Calculated properties

xenotime-type scandium arsenate | r2SCAN+rVV10 | ΔH_f: -2.53 eV atom⁻¹
BaLu₂Te₄ in Pnma, no. 62 | HSEsol | ΔH_f: -1.74 eV atom⁻¹